monoclinic Ga₂Ag₂TeSe₃ (space group C2), temperature: 300 by Boltzmann equation in the hybrid HSE06 → mean lattice thermal conductivity at 300 K by the Boltzmann equation in HSE06 1.14 W/(m K), lattice thermal conductivity in its worst direction at 300 K by the Boltzmann equation in HSE06 1.09 W/(m K), ratio of the best direction's lattice thermal conductivity to the worst's at 300 K by the Boltzmann equation in HSE06 1.13, mean width of the phonons, as a share of their frequency, at 300 K by the Boltzmann equation in HSE06 4.20 %, share of the lattice thermal conductivity that is tunnelling between modes at 300 K by the Boltzmann equation in HSE06 9.00 %